Simulation summary

formula	symmetry	system	method	remark	result
reaction Co(tmeda)Cl2* → Co(CH3N(CH2)CH2CH2N(CH3)CH3)Cl2* + H* on Co/Si-terminated CoSi(100) precovered with 5.1 CH3 per nm²	-	1.56 nm² cell, tmeda: tetramethylethylenediamine	rev-vdW-DF2	the barrier may be too low, as DFT didn't follow the whole path	C-H distance in the transition state (breaking bond) 1.43 Å; magnitude of the transition state's imaginary frequency (rigid slab) 621 cm-1; net Bader charge on the adsorbate in the transition state -0.47 e; zero-point correction to the forward barrier -0.15 eV
alpha-quartz silicon dioxide	P3$_{2}$21	O–Ge complex (O$_{\mathrm{i}}$–Ge$_{\mathrm{Si}}$), charge-state-specific ground-state geometry	DD-r²SCAN	not checked against measurements	transition level above valence band (0/-1) 5.47 eV; pressure coefficient of the transition level's height above the valence band (0/-1) -19 meV/GPa; pressure coefficient of the transition level's depth below the conduction band (0/-1) 148 meV/GPa
gas-phase proton-transfer reaction Ta(OH)$_{3}$I$_{2}$ + H$_{2}$O → Ta(OH)$_{4}$I + HI	-	-	PBE0-D3(BJ)//ωB97X-D3(BJ)	the same calculation in ωB97M-V missed its lab check on transition metals' reaction enthalpies	reaction enthalpy at 298 K 0.8 kJ/mol
4H-silicon carbide	P6$_{3}$mc	vacancy–Al complex (v$_{\mathrm{Si}}$–Al$_{\mathrm{Si}}$), hk configuration on the Si sublattice, M = 1 μB (q = 0) and 2 μB (q = -1), metastable geometry in the 0 charge state	DFT-r2SCAN	the same atoms are lower as another defect; may be a broken-symmetry spin state; the spin is unsure; the pair isn't bound at some charges; this method missed its lab check	transition level above valence band (0/-1) 0.33 eV; transition level below conduction band (0/-1) 2.28 eV
bare Co(0001)	-	Hf atom (bonded to 10 C and 2 Cl, and to 2 Co of the surface) of intact adsorbed HfCp2Cl2, coverage 1.19 per nm²	r²SCAN ΔSCF on r²SCAN+rVV10 geometries	not checked against measurements; less sure for a transition metal in a compound	core-level Hf 4f7/2 binding-energy shift (relative to Hf bonded to 2 Cl and 10 C in gaseous HfCp2Cl2, after adding the adsorbate-free surface's work function) -0.73 eV; initial-state part of the Hf 4f7/2 shift (relative to Hf bonded to 2 Cl and 10 C in gaseous HfCp2Cl2, after adding the adsorbate-free surface's work function) 1.76 eV; final-state (screening) part of the Hf 4f7/2 shift (relative to Hf bonded to 2 Cl and 10 C in gaseous HfCp2Cl2, after adding the adsorbate-free surface's work function) -2.49 eV
Cl atom on Al-terminated θ-CuAl$_{2}$ (001) in the presence of 19.2 adsorbed H per nm²	-	lateral cell area: 1.46 nm²	rev-vdW-DF2	this method missed its lab check on clean surfaces; the surface itself rearranges	adsorption energy (negative if bound) -3.68 eV; change in adsorption energy from the clean surface (positive if weaker) 0.22 eV
amorphous In-Ga-O with In:Ga = 1:2	-	O atom (neighbours Ga at 2.04 Å (which has 5 O), In at 2.14 Å (5 O), In at 2.26 Å (6 O), In at 2.26 Å (5 O); 2.24 Å from the defect) at an O vacancy (charge +2; the missing O was bonded to 3 In and 1 Ga; nearest metals In at 2.3 Å, In at 2.3 Å, Ga at 2.5 Å, In at 2.9 Å and Ga at 3.6 Å)	LAK ΔSCF on r²SCAN geometries	not checked against measurements; a learned potential made the glass; includes a lasting rearrangement of the glass; without the cell's charged background, about 0.2 eV higher per unit of positive charge	core-level O 1s binding-energy shift (relative to its element's mean in the defect-free film) 0.58 eV
an extra Au atom in organosilicate glass (SiCOH) with CH2 as a quarter of its bridges	-	mean over cells' lowest sites	DD-PBE0 on r²SCAN geometries	not checked against measurements; the glass is a bond-switching model	transition level above valence band (0/-1) 4.45 eV
initially adsorbate-free Cu(110) slab with Br added at an areal density of 8.4 nm⁻²	-	recoil ejection of Br from the surface, outermost Br atom with 2 Br-Cu bonds to the surface, 3.423 eV recoil along the outward surface normal, 0.72 nm² cell, 0 K, single trajectory	r²SCAN molecular dynamics	may be off, as the trajectory didn't conserve energy well	kinetic energy of the Br along the normal (at 21.04 fs) 2.92 eV; kinetic energy of the Br along the normal (at 38.76 fs) 2.32 eV; kinetic energy of the Br along the normal (at 63.13 fs) 1.68 eV; kinetic energy of the Br along the normal (at 86.88 fs) 1.24 eV; kinetic energy of the Br along the normal (at 120.6 fs) 0.84 eV; kinetic energy of the Br along the normal (at 156.47 fs) 0.64 eV
diamond cubic silicon	-	interstitial Cu atom, charge-neutral, 1 unpaired spin	DFT-HSE06	-	distance from Cu to Si (the 4 nearest Si) 2.42 Å; stretching force constant between Cu and Si (the 4 nearest Si) 3.2 eV/Å²; distance from Cu to Si (the 5th to 10th nearest Si) 2.73 Å; stretching force constant between Cu and Si (the 5th to 10th nearest Si) 0.8 eV/Å²
the reaction MoCp2Cl2* → Mo(cyclo[CCHCHCHCH])CpCl2* + H* on Mo(110) precovered with 9.1 NH per nm²	-	1.75 nm² cell	harmonic transition-state theory on RPBE//rev-vdW-DF2	the layer has a lower arrangement that the search missed; the layer rearranges into a higher form than its reference, and a lower one may exist; the barrier may be too low, as DFT didn't follow the whole path; any barrier to entering the layer is left out; may be too fast, as any rise to the separated fragments isn't counted	log10 of the reaction probability per collision from the gas (300 °C, if the layer doesn't block it) -21.4
H$_{2}$O* → OH* + H* step on the (10-15) facet of Ru precovered with 1.2 DMPD per nm²	-	1.69 nm² cell, dmpd: 2,4-dimethylpentadienyl	optB88-vdW//rev-vdW-DF2	the same calculation in rev-vdW-DF2 missed its lab check on clean surfaces' barriers; any barrier to entering the layer is left out	energy of the transition state relative to the gas-phase reactant -0.19 eV